DFT results

When Co3Pt4Ni (100) (I4/mmm, No. 139) (film thickness 9.4 Å) is calculated with AM05 (remark: doubtful: it includes the strain energy of another functional's geometry), the surface energy is 2.81 J/m². We ran MACE-MPA-0 (machine-learned potential) on the neutral Sr vacancy (V_Sr) in Sr2CoPtN (P4/mmm, No. 123) (30-atom supercell, elemental reference states) and found that its formation energy is 2.82 eV. We ran PBEsol+DMFT on a Mg-for-Mn substitution (Mg_Mn) in MnPt7 (I4/mmm, No. 139) (1 of 4 replaced) and found that its largest lasting moment of a d shell in the paramagnet is 4.114 μB and its largest instantaneous moment of a d shell is 4.193 μB. We ran r2SCAN meta-GGA on a Co-for-Pt substitution (Co_Pt) (site 3 of 5) in RuPt12Pd3 (P4/mmm, No. 123) (1 of 24 replaced) and found that its density of states within about 0.4 eV of the Fermi level is 1.326 states/eV per atom, its spin polarisation near the Fermi level is -3.03 % and its largest spin moment on one atom is 2.368 μB. When a Bi-for-Si substitution (Bi_Si) in C40 chromium disilicide (1 of 18 replaced) is calculated with r²SCAN+rVV10, the net spin moment of the cell is 1 μB and the largest spin moment on one atom is 0.333 μB. We ran GGA-PBEsol on La3Al3Si (Imm2, No. 44) and found that its formation energy is -0.49 eV per atom. When a Hf-for-Ti substitution (Hf_Ti) in ZrTiCu (P4/nmm, No. 129) (1 of 8 replaced) is calculated with PET-OMat-S (machine-learned potential), the substitution energy is -0.01 eV. When a neutral O interstitial (O_i) in Hf8C4N3 (C2/m, No. 12) (30-atom supercell, elemental reference states) is calculated with GGA-PBEsol, the formation energy is -4.98 eV.